DFT results

Formula, System, Method, Remark, "E_B(Zn 2p3/2) (adsorbate-free surface E_vac = 0, calibrated to one experimental line) [eV]"
bare wurtzite ZnO(10-10) surface, "surface Zn atom (bonded to 3 O, and to S of the adsorbate; 0.1 Å above the adsorbate-free surface's top heavy atom; Zn-O 1.96 to 2.09 Å, Zn-adsorbate S 2.34 Å) beside reacted H2S (split into SH (on Zn) and H (on O)), adsorption density 0.75 nm⁻²", r2SCAN ΔSCF on r2SCAN+rVV10 geometries, "its lab check passed, but had no case like this; its calibration, in a metal, may not carry over; other products may be lower", 1026.91